With DFT (PBEsol), we obtain for rock-salt NbC (space group Fm-3m) a D(E) averaged from about 0.2 eV below to about 0.2 eV above E_F of 0.361 states/eV per atom and a mean magnitude of the group velocity on the Fermi surface of 8.204 10⁵ m/s.
Calculations on orthorhombic Al3Ni3Zr2Hf (space group Amm2, No. 38) with DFT (PBE) yield a D(E) averaged from about 0.2 eV below to about 0.2 eV above E_F of 0.506 states/eV per atom.
Calculations on a freestanding sheet of Mo3TiSe4Te4 with PBEsol+SOC yield a D(E) averaged from about 0.2 eV below to about 0.2 eV above E_F of 0.383 states/eV per atom.
With DFT-LDA, we obtain for TaMo (space group Cmmm) (+0.75% biaxial strain in the (100) plane) a D(E) averaged from about 0.2 eV below to about 0.2 eV above E_F of 0.723 states/eV per atom and a mean magnitude of the group velocity on the Fermi surface of 6.546 10⁵ m/s.
Calculations on cubic OsZn4N4 (space group P-43m, No. 215) with DFT (PBEsol) yield a D(E) averaged from about 0.2 eV below to about 0.2 eV above E_F of 0.313 states/eV per atom.
With DFT-LDA, we obtain for Si2C3 (space group R3m) (at 6 GPa) a D(E) averaged from about 0.2 eV below to about 0.2 eV above E_F of 0.142 states/eV per atom.
With DFT-LDA, we obtain for monoclinic CrPbSi (space group C2, No. 5) a D(E) averaged from about 0.2 eV below to about 0.2 eV above E_F of 0.850 states/eV per atom, an electron spin polarization in an energy window around E_F of 19.90 % and a maximum spin magnetic moment on a single atom of 1.799 μB.
With SCAN, we obtain for rhombohedral TiVCN (space group R3m, No. 160) (+2% axial strain in the [1-100] direction) a D(E) averaged from about 0.2 eV below to about 0.2 eV above E_F of 0.410 states/eV per atom and a mean magnitude of the group velocity on the Fermi surface of 4.445 10⁵ m/s.
Calculations on hexagonal AlCaGe (space group P-6m2, No. 187) with r2SCAN meta-GGA yield a D(E) averaged from about 0.2 eV below to about 0.2 eV above E_F of 0.327 states/eV per atom and a mean magnitude of the group velocity on the Fermi surface of 6.976 10⁵ m/s.
Calculations on orthorhombic titanium monosilicide (space group Cmmm, No. 65) (-1% axial strain in the [010] direction) with DFT (PBEsol) yield a D(E) averaged from about 0.2 eV below to about 0.2 eV above E_F of 0.553 states/eV per atom, an elastic strain energy of 0.480 meV/atom and a σ_uniaxial (tensile > 0) of -1.079 GPa.
Calculations on a sheet of Zr2SSe3 (on the lattice of Mo2SSe3) with WC (remark: doubtful) yield a D(E) averaged from about 0.2 eV below to about 0.2 eV above E_F of 0.428 states/eV per atom.
Calculations on hexagonal silver(I) oxide (biaxially strained by +3% in the (0001) plane) with r2SCAN meta-GGA yield a D(E) averaged from about 0.2 eV below to about 0.2 eV above E_F of 0.548 states/eV per atom, a mean magnitude of the group velocity on the Fermi surface of 3.903 10⁵ m/s, an elastic strain energy of 3.947 meV/atom and a mean in-plane stress σ_∥ (positive = tensile) of 1.540 GPa.
Calculations on rhombohedral CoRh (space group R-3m, No. 166) (biaxially strained by +2.4% in the (11-20) plane) with PW91 yield a D(E) averaged from about 0.2 eV below to about 0.2 eV above E_F of 1.552 states/eV per atom, a mean magnitude of the group velocity on the Fermi surface of 3.381 10⁵ m/s, an electron spin polarization in an energy window around E_F of -32.10 %, a maximum spin magnetic moment on a single atom of 1.870 μB, an elastic strain energy of 17.90 meV/atom and a mean in-plane stress σ_∥ (positive = tensile) of 9.058 GPa.
Calculations on tetragonal CuAgCeGe2 (space group I-4m2, No. 119) (biaxially strained by -0.5% in the (001) plane) with DFT (PBEsol) (remark: doubtful) yield a D(E) averaged from about 0.2 eV below to about 0.2 eV above E_F of 1.368 states/eV per atom and an electron spin polarization in an energy window around E_F of 76.85 %.
With DFT-LDA, we obtain for trigonal MoVN2 (space group P-3m1, No. 164) (biaxially strained by +1.5% in the (0001) plane) a D(E) averaged from about 0.2 eV below to about 0.2 eV above E_F of 0.480 states/eV per atom and a mean magnitude of the group velocity on the Fermi surface of 4.798 10⁵ m/s.
Calculations on tetragonal Fe2CaSrO6 (space group P4/mmm, No. 123) with TPSS yield a D(E) averaged from about 0.2 eV below to about 0.2 eV above E_F of 0.216 states/eV per atom, an electron spin polarization in an energy window around E_F of -30.38 % and a maximum spin magnetic moment on a single atom of 2.841 μB.